DFT results

1. HfNi8(110) surface (space group No. 139), 10.7 Å film: vdW-DF-C09 DOS near EF (about ±0.2 eV) 1.525 states/eV per atom, spin polarisation near the Fermi level -51.23 %, largest single-site spin moment (m_max) 0.373 Bohr magnetons
2. TiVMo2N4(11-20) surface (space group No. 187), 4.2 Å film: r2SCAN+SOC DOS near EF (about ±0.2 eV) 0.655 states/eV per atom
3. Sr2PtIn6(10-10) surface (space group No. 164), 11.2 Å film: HISS+SOC (remark: doubtful) DOS near EF (about ±0.2 eV) 0.336 states/eV per atom
4. CaZr4Zn5(110) surface (space group No. 123), 7.1 Å film: vdW-DF-C09 DOS near EF (about ±0.2 eV) 1.031 states/eV per atom
5. ScBiSe(110) surface (space group No. 129), 10.8 Å film: r²SCAN DOS near EF (about ±0.2 eV) 0.489 states/eV per atom
6. MoCoNi2Si5(100) surface (space group No. 44), 7.6 Å film: r²SCAN DOS near EF (about ±0.2 eV) 0.425 states/eV per atom
7. MnFe7 (space group Cmmm), (100) surface, 6.9 Å film: GGA-PBEsol (remark: doubtful) DOS near EF (about ±0.2 eV) 1.196 states/eV per atom, spin polarisation near the Fermi level -20.72 %, largest single-site spin moment (m_max) 3.741 Bohr magnetons
8. TaPdTe2 (space group No. 14), ultrathin sheet, 1 layer: LDA DOS near EF (about ±0.2 eV) 0.496 states/eV per atom